First-principles data

crystal; space group; functional; elastic constant C13 [GPa]; elastic constant C33 [GPa]; elastic constant C44 [GPa]; Poisson's ratio (Hill average); longitudinal speed of sound in a polycrystal [km/s]; transverse speed of sound in a polycrystal [km/s]
ScAgSe2 (scandium silver selenide); P3m1; GGA-PBEsol; 56.89; 107.0; 11.75; 0.382; 4.026; 1.760